First-principles data

Calculations on the gas-phase reaction Ca(iPr-amd)2 → Ca(iPr-amd) + iPr-amd (iPr-amd: N,N'-diisopropylacetamidinato) with PBE0-D3(BJ) yield a length of the Ca-N bond to the dissociating ligand before dissociation of 2.322 Å, a total Wiberg-Mayer bond order to the leaving ligand of 0.39, a Bader charge of the leaving ligand in the reactant of -0.80 e and an unrelaxed electronic dissociation energy of 447 kJ/mol.